Calculated properties

optB88-vdW predicts that a neutral missing Se atom (v_{Se}) (site 2 of 2) in trigonal Bi3Te2Se in P3m1 (36-atom cell, chemical potentials of the pure elements) (remark: doubtful: it includes the strain energy of another functional's geometry) has an energy of formation of 1.79 eV.
GGA-PBEsol gives a neutral Ti interstitial in MgTi2P2O10 in P21/c (30-atom cell, from the pure elements) an energy of formation of -0.59 eV.
LDA predicts that a neutral missing Th atom (v_{Th}) in hexagonal ThCu2H2 in P6/mmm (30-atom cell, chemical potentials of the pure elements) (remark: doubtful: it includes the strain energy of another functional's geometry) has an energy of formation of 4.93 eV.
rev-vdW-DF2 predicts that a neutral N vacancy (site 1 of 2) in HfWN in P31m (27-atom cell, from the pure elements) (remark: doubtful: it includes the strain energy of another functional's geometry) has an energy of formation of 3.42 eV.
SevenNet-0 (machine-learned potential) gives a neutral missing Tl atom (v_{Tl}) in rhombohedral ZnTlGaO4 in R3m (28-atom cell, chemical potentials of the pure elements) an energy of formation of 4.98 eV.
LDA predicts that a neutral W vacancy (next to 5 Se and 1 Te) in WSeTe in Pm (24-atom cell, from the pure elements) (remark: doubtful: it includes the strain energy of another functional's geometry) has an energy of formation of 3.73 eV.
GGA-PBE gives a neutral missing Ge atom (v_{Ge}) (site 1 of 3) in monoclinic ordered Ge1.5Si1.5N4 in Pm (28-atom cell, chemical potentials of the pure elements) an energy of formation of 8.46 eV.
rev-vdW-DF2 gives a neutral H interstitial in SnGeO2 in P4/nmm (under -0.75% of biaxial strain in the (001) plane, 32-atom cell, from the pure elements) an energy of formation of 1.24 eV.
GGA-PBE gives a neutral Sb-on-Al antisite defect (Sb_{Al}) (site 1 of 3) in monoclinic Al3SbP2 in Cc (36-atom cell, chemical potentials of the pure elements) an energy of formation of 2.41 eV.
LDA gives a neutral missing Te atom (v_{Te}) (site 3 of 6) in triclinic CdZn5Te6 in P1 (24-atom cell, chemical potentials of the pure elements) (remark: doubtful: it includes the strain energy of another functional's geometry) an energy of formation of 3.45 eV.
r²SCAN predicts that a neutral missing Ge atom (v_{Ge}) (site 6 of 7) in orthorhombic ordered Ge0.875Sn0.125 in Pmn2_1 (32-atom cell, Ge-rich growth conditions) has an energy of formation of 2.34 eV.
GGA-PBEsol predicts that a neutral Hf vacancy (site 1 of 2) in BaSr2Hf3O9 in P4/mmm (30-atom cell, from the pure elements) has an energy of formation of 17.18 eV.
GGA-PBE predicts that neutral interstitial Be (Be_{i}) in trigonal Be2YTaSi2 in P-3m1 (24-atom cell, chemical potentials of the pure elements) (remark: doubtful: it includes the strain energy of another functional's geometry) has an energy of formation of 2.53 eV.
revPBE gives a neutral missing As atom (v_{As}) (site 2 of 2) in triclinic CoAs2 in P-1 (36-atom cell, Co-rich growth conditions) (remark: doubtful: it includes the strain energy of another functional's geometry) an energy of formation of 2.26 eV.
PET-OMAD-S (machine-learned potential) gives a neutral Te-on-Se antisite (site 1 of 3) in Nb2Se3Te in P3m1 (under +1% of biaxial strain in the (0001) plane, 24-atom cell, from the pure elements) (remark: doubtful: it includes the strain energy of another functional's geometry) an energy of formation of 0.63 eV.
GGA-PBE gives a neutral Ag vacancy (next to 10 Ag and 2 Zn) in ZnAg3 in Cmmm (32-atom cell, Zn-rich) an energy of formation of 0.62 eV.
LDA predicts that a neutral missing As atom (v_{As}) (site 2 of 2) in trigonal Ga3SbAs2 in P3m1 (24-atom cell, chemical potentials of the pure elements) (remark: doubtful: it includes the strain energy of another functional's geometry) has an energy of formation of 3.05 eV.
r²SCAN gives a neutral W vacancy in D019 WCo3 in P63/mmc (24-atom cell, W-rich) (remark: doubtful: it includes the strain energy of another functional's geometry) an energy of formation of 2.79 eV.
r²SCAN predicts that a neutral missing Th atom (v_{Th}) in cubic ThSc3As4 in Pm-3m (32-atom cell, chemical potentials of the pure elements) has an energy of formation of 4.13 eV.
PET-OMat-S (machine-learned potential) gives a neutral Cr-on-Ti antisite in TiCrC2 in R-3m (28-atom cell, from the pure elements) an energy of formation of 2.08 eV.
AM05 predicts that a neutral Cs vacancy in Cs2SnBrI5 in I4mm (36-atom cell, from the pure elements) (remark: doubtful: it includes the strain energy of another functional's geometry) has an energy of formation of 4.06 eV.
LAK gives a neutral O vacancy in alpha-NaAlO2 in R-3m (under +1.2% of biaxial strain in the (0001) plane (on the ordered crystal's own axes), 28-atom cell, from the pure elements) (remark: doubtful: it includes the strain energy of another functional's geometry) an energy of formation of 7.33 eV.
GGA-PBE gives a neutral C vacancy (next to 6 Ta) in HfTa4C5 in C2/m (30-atom cell, from the pure elements) (remark: doubtful: it includes the strain energy of another functional's geometry) an energy of formation of 0.47 eV.
r²SCAN predicts that a neutral O vacancy (site 3 of 6) in MgZn5O6 in Cm (36-atom cell, from the pure elements) has an energy of formation of 4.62 eV.